Computed values

GeSi7 (space group Amm2), at 1.5 GPa | GGA-PBEsol | lowest zone-center optical phonon frequency (negative if imaginary) 82.32 cm-1
Pt3GeSi (space group Cmcm) | MACE-MPA-0 (machine-learned potential) | lowest zone-center optical phonon frequency (negative if imaginary) 34.61 cm-1
NaInSe2 (space group R-3m), +2.4% uniaxial strain along [1-100], other dimensions held | PET-OMat-S+D3(BJ) (machine-learned potential) | lowest zone-center optical phonon frequency (negative if imaginary) 89.11 cm-1
Cd2AsCl (space group R3m) | DFT-LDA | lowest zone-center optical phonon frequency (negative if imaginary) 27.18 cm-1
AlWN2 (space group P-3m1) | GGA-PBEsol | lowest zone-center optical phonon frequency (negative if imaginary) 216.2 cm-1
V4GaAlB4 (space group Cmmm) | MACE-MPA-0 (machine-learned potential) | lowest zone-center optical phonon frequency (negative if imaginary) 128.8 cm-1
MoCSi (space group I4mm), (001) biaxial strain, ε = +1.6% | PET-OMat-S (machine-learned potential) | lowest zone-center optical phonon frequency (negative if imaginary) 173.4 cm-1
NbN (niobium nitride) (space group I41md), -2.25% biaxial (001) strain at constant perpendicular cell length | r²SCAN | lowest zone-center optical phonon frequency (negative if imaginary) 231.0 cm-1
TlRbPb2I6 (space group P4/mmm) | GGA-PBEsol | lowest zone-center optical phonon frequency (negative if imaginary) -38.53 cm-1
hcp yttrium (space group P63/mmc), uniaxially strained by -0.75% along [11-20] | r²SCAN | lowest zone-center optical phonon frequency (negative if imaginary) 85.45 cm-1
ZnTiO3 (zinc metatitanate) (space group Pm-3m), at 8 GPa | BLYP | lowest zone-center optical phonon frequency (negative if imaginary) -299.9 cm-1
AuAgZn2 (space group Fm-3m), +2.4% biaxial strain in the (001) plane | GGA-PBE | lowest zone-center optical phonon frequency (negative if imaginary) 103.7 cm-1
omega-phase titanium | GFN1-xTB (tight binding) | lowest zone-center optical phonon frequency (negative if imaginary) -48.75 cm-1
β-gallium nitride, (110) biaxial strain, ε = +1.2% | Tersoff (force field) | lowest zone-center optical phonon frequency (negative if imaginary) 766.2 cm-1
NiAs-type NiTe (space group P63/mmc) | GGA-PBEsol | lowest zone-center optical phonon frequency (negative if imaginary) 101.0 cm-1
SnSi3Ge4 (space group Pmm2), +1% biaxial strain in the (001) plane | GGA-PBE | lowest zone-center optical phonon frequency (negative if imaginary) 60.14 cm-1